Computed values

Compound	Space group	Theory	Bulk modulus K [GPa]
Zr2Rh4CoNi	Cmmm	MACE-MPA-0 (machine-learned potential)	188